Crystal  Symmetry  Case  Functional  Remark  Result
Ga₂AlN₃  Imm2, #44  nitrogen-on-aluminum antisite defect  r2SCAN with HSE06 band edges  -  free-to-bound emission linewidth at 300 K (hole capture in charge state 0) 0.65 eV
β-RbNdMo₂O₈  -  neodymium-on-molybdenum antisite defect  r2SCAN with HSE06 band edges  -  free-to-bound emission linewidth at 300 K (hole capture in charge state -1) 0.79 eV
lithium calcium germanate  I4̄2m, #121  vacancy on the lithium sublattice  r2SCAN with HSE06 band edges  further charges may be stable  FWHM at 300 K of the luminescence from electron capture by a centre of charge 0 0.71 eV
clinopyroxene zinc metasilicate  C2/c, #15  lithium-on-zinc substitution, Wyckoff 4e, x = 0, y = 0.77, z = 0.25  r2SCAN with HSE06 band edges  further charges may be stable  FWHM at 300 K of the luminescence from electron capture by a centre of charge 0 0.82 eV
BaCu2O2  I41/amd  N on O's site  r2SCAN with HSE06 band edges  -  free-to-bound emission linewidth at 300 K (hole capture in charge state -1) 0.37 eV
BiCuO₂  P2₁/m, #11  chlorine-on-oxygen substitution, Wyckoff 2e, x = 0.8, y = 0.25, z = 0.92  r2SCAN+rVV10 with HSE06 band edges  -  free-to-bound emission linewidth at 300 K (hole capture in charge state -1) 0.39 eV
Bi₂O₂(SO₄)  C2/c, #15  nickel-on-bismuth substitution  r2SCAN with HSE06 band edges  further charges may be stable  FWHM at 300 K of the luminescence from electron capture by a centre of charge 0 0.65 eV
magnesium heptaboride  Imma, #74  vacancy on the magnesium sublattice, Wyckoff 4e, x = 0, y = 0.25, z = 0.63  r2SCAN with HSE06 band edges  -  FWHM at 300 K of the luminescence from electron capture by a centre of charge -1 0.45 eV
α-CaAlF5  C2/c  Al on Ca's site  r2SCAN with HSE06 band edges  further charges may be stable  free-to-bound emission linewidth at 300 K (hole capture in charge state -1) 0.91 eV
krieselite (Al₂GeO₄F₂)  -  vacancy on the fluorine sublattice  r2SCAN with HSE06 band edges  further charges may be stable  free-to-bound emission linewidth at 300 K (hole capture in charge state 0) 0.91 eV
weberite-type Y₃TaO₇  C222₁, #20  interstitial tantalum  r2SCAN with HSE06 band edges  -  free-to-bound emission linewidth at 300 K (hole capture in charge state +1) 0.58 eV
Ca₃SbBO₃  P6₃/mmc, #194  lithium-on-calcium substitution, Wyckoff position 4f (1/3, 2/3, 0.61)  r2SCAN with HSE06 band edges  further charges may be stable  FWHM at 300 K of the luminescence from electron capture by a centre of charge 0 0.42 eV